Calculated properties

crystal, symmetry, theory, result
Hf2CuSi6, #65, r2SCAN, cell volume per atom 15.6 Å³ per atom
"GaP, doped with 10^19.6 cm⁻³ Be, grown at 1000 °C with anion share 0.5", -, VASP (PBEsol), log10 of the hole concentration in cm⁻³ 19.60; acceptor ionization energy 0.0392 eV; decimal logarithm of the compensation charge density in cm⁻³ 14.78; dopant chemical potential relative to saturation -0.448 eV